{"compound": "(210)-oriented ordered inverse spinel magnesium indium oxide surface", "space_group": "P4₁22", "system": "outermost layer half a layer of Mg₂O₄, subsurface MgIn₃O₄", "method": "DFT-r2SCAN", "shift of the outer Mg atoms toward the vacuum, relative to the slab midplane [Å]": -0.30}